DFT results

| compound | symmetry | functional | formation energy from the elements [eV/atom] |
|---|---|---|---|
| HfVGa | #129 | DFT-PBEsol | -0.38 |